DFT results

Compound, Space group, System, Functional, Remark, Result, experiment
Mo2SeTe3, P3m1, -1.5% biaxial strain in the (0001) plane, CHGNet 0.3.0+D3(BJ) (machine-learned potential), -, volume 22.7 Å^3/atom, -
Cr4Co8Ga3Al, R-3m, -, GGA-PBE, -, unit-cell edge length a 4.042 Å; c lattice constant 39.62 Å, -
beta-dimolybdenum nitride, -, +2.4% biaxial strain in the (001) plane, GGA-PBEsol, -, theoretical electronic band gap 0.00 eV, "unstrained Mo2N (phase not stated): band gap = 0 eV (a metal, no gap)"
cubic NiScSb, F-43m, on the lattice of YNiSb, GGA-PBEsol, -, largest local spin magnetic moment μ_spin 0.000 Bohr magnetons, -
tetragonal titanium(IV) oxide, P42/mnm, on the lattice of VO2, DFT-LDA, without LO-TO splitting, highest-frequency Γ mode without LO–TO splitting 905 cm-1, "unstrained TiO2 (rutile, P42/mnm): highest zone-centre phonon = 826 cm⁻¹ (B2g, highest Raman-active mode)"
zinc-blende GaN, F-43m, +1.5% uniaxial strain along [111], MACE-MPA-0 (machine-learned potential), -, lowest zone-center optical phonon frequency (negative if imaginary) 482.5 cm-1, -
SnGe3O8, Immm, -, GGA-PBEsol, -, effective mass of electrons 0.21 m_e, -
orthorhombic Ti3ZrSi8, C222, +1% uniaxial strain along [100], GGA-PBEsol, -, volume 14.6 Å^3/atom, -
double perovskite strontium magnesium molybdenum oxide, I4/m, -1.2% uniaxial strain along [100], PET-OMat-S (machine-learned potential), -, lowest zone-center optical phonon frequency (negative if imaginary) 39.95 cm-1, -
tetragonal MgSn2Cd3O6, P4mm, -, MACE-MPA-0 (machine-learned potential), doubtful: it includes the strain energy of another functional's geometry, enthalpy of formation -1.23 eV atom⁻¹, -
trigonal CrAuTe2, P-3m1, +1% biaxial strain in the (11-20) plane, GGA-PBE, -, density of states within about 0.2 eV of the Fermi energy 0.356 states/eV per atom; average Fermi velocity 5.164 10⁵ m/s; spin polarization near EF 29.70 %; largest local spin magnetic moment μ_spin 3.229 Bohr magnetons; strain energy 1.064 meV atom⁻¹; average in-plane stress (tensile positive) 0.715 GPa, -
monoclinic ZnMg5O6, P2/m, -1.2% uniaxial strain along [001], GGA-PBE, -, unit-cell edge length a 5.230 Å; cell parameter along the b axis 3.022 Å; c lattice constant 7.292 Å; D_calc 4.075 g/cm3; mean NN distance 2.115 Å; minimum first-shell coordination distance d_min of Mg 2.106 Å, -